First-principles data

- TiMnS₄ (space group P2₁/c): DFT-LDA density of states within about 0.4 eV of the Fermi level 0.800 states/eV per atom, spin polarisation near the Fermi level -27.47 %, largest spin moment on one atom 1.265 μB
- V₁₀Sn₃Si₃ (space group P6̄2m): SCAN density of states within about 0.4 eV of the Fermi level 0.730 states/eV per atom
- B₆N₅Sb (space group Amm2): PBE+D3(BJ) density of states within about 0.4 eV of the Fermi level 0.129 states/eV per atom
- HfTi₄Se₁₀ (space group P3̄m1), -1.2% isotropic strain within the (0001) plane: PBE+D3(BJ) density of states within about 0.4 eV of the Fermi level 0.303 states/eV per atom, energy relative to the unstrained cell 2.953 meV/atom, mean in-plane stress, positive in tension -1.656 GPa
- Ti₂NbN₃ (space group Immm): TPSS density of states within about 0.4 eV of the Fermi level 0.427 states/eV per atom
- K₃Re₂OBr₁₀ (space group I4/mmm): GGA-PBEsol density of states within about 0.4 eV of the Fermi level 0.335 states/eV per atom, spin polarisation near the Fermi level -38.62 %, largest spin moment on one atom 1.099 μB
- ZrTa₃Nb₄N₈ (space group P3m1), -1% isotropic strain within the (0001) plane: LAK density of states within about 0.4 eV of the Fermi level 0.207 states/eV per atom
- bismuth diselenide (space group Pa3̄): SCAN (remark: doubtful) density of states within about 0.4 eV of the Fermi level 0.801 states/eV per atom
- Ta₅TiC₃Si₃ (space group Cm), -0.75% isotropic strain within the (001) plane: RPBE density of states within about 0.4 eV of the Fermi level 0.417 states/eV per atom
- Bi₂Se (space group P3̄m1): PBE+D3(BJ) density of states within about 0.4 eV of the Fermi level 0.450 states/eV per atom
- W₂Mo₂GeSi₇ (space group P4mm), +1.2% isotropic strain within the (001) plane: r2SCAN meta-GGA density of states within about 0.4 eV of the Fermi level 0.097 states/eV per atom, energy relative to the unstrained cell 5.848 meV/atom, mean in-plane stress, positive in tension 5.758 GPa
- Cs₄PF (space group Pmn2₁), +3% isotropic strain within the (001) plane: DFT-LDA density of states within about 0.4 eV of the Fermi level 0.350 states/eV per atom